Computed values

Within PBEsol, Reuss's bound at 300 K, tetragonal GaNdSb₂ (I-42d) is found to have a PBEsol-calculated K_Reuss at 300 K of 63.5 GPa. Ti2C (Fd-3m) was studied in PBEsol, Reuss's bound at 300 K, where its PBEsol-calculated K_Reuss at 300 K equals 144.2 GPa. hexagonal Au₅Ba (P6/mmm) was studied in PBEsol, Reuss's bound at 300 K, where its PBEsol-calculated K_Reuss at 300 K equals 92 GPa. Within PBEsol, Reuss's bound at 300 K, cubic double perovskite WZnBa₂O₆ is found to have a PBEsol-calculated K_Reuss at 300 K of 134 GPa. Within PBEsol, Reuss's bound at 300 K, Y2Ru3Ge5 (Ibam) is found to have a PBEsol-calculated K_Reuss at 300 K of 144.5 GPa. orthorhombic Os₂PrB₂ (Fddd) was studied in PBEsol, Reuss's bound at 300 K, where its PBEsol-calculated K_Reuss at 300 K equals 201 GPa. La3MgO (Pm-3m) was studied in PBEsol, Reuss's bound at 300 K, where its PBEsol-calculated K_Reuss at 300 K equals 59 GPa. Within PBEsol, Reuss's bound at 300 K, orthorhombic CuSi₂P₃ (Imm2) is found to have a PBEsol-calculated K_Reuss at 300 K of 102 GPa. Within PBEsol, Reuss's bound at 300 K, hexagonal Hg₃Tm (P6₃/mmc) is found to have a PBEsol-calculated K_Reuss at 300 K of 70.6 GPa. Within PBEsol, Reuss's bound at 300 K, hexagonal CuLaSi (P6₃/mmc) is found to have a PBEsol-calculated K_Reuss at 300 K of 84.9 GPa. Within PBEsol, Reuss's bound at 300 K, tetragonal W₃HfN (P4/nmm) is found to have a PBEsol-calculated K_Reuss at 300 K of 295 GPa. rhombohedral Rh₉Y₄Ge₅ (R-3m) was studied in PBEsol, Reuss's bound at 300 K, where its PBEsol-calculated K_Reuss at 300 K equals 163.2 GPa. Within PBEsol, Reuss's bound at 300 K, rhombohedral Hf₂BN (R3m) is found to have a PBEsol-calculated K_Reuss at 300 K of 219 GPa. tetragonal Sc₄CaP₄ (I4/mmm) was studied in PBEsol, Reuss's bound at 300 K, where its PBEsol-calculated K_Reuss at 300 K equals 74.8 GPa. Within PBEsol, Reuss's bound at 300 K, orthorhombic La₇Ge₂As₅ (Cmmm) is found to have a PBEsol-calculated K_Reuss at 300 K of 65.5 GPa.